| formula | symmetry | case | theory | remark | most negative thermodynamically stable charge state [e] |
|---|---|---|---|---|---|
| baddeleyite-type hafnium dioxide | - | Sr substituting for Hf complexed with Ba substituting for Hf | HSE06 | shallow levels aren't counted | -4 |
| monoclinic zirconium oxide | P2₁/c | Si substituting for Zr complexed with N substituting for O | HSE06 | shallow levels aren't counted | -1 |